Mg2Zn3O5 (space group R-3m, No. 166) was studied in PBE, where its a-axis lattice constant equals 3.045 Å and its length of lattice vector c equals 37.12 Å.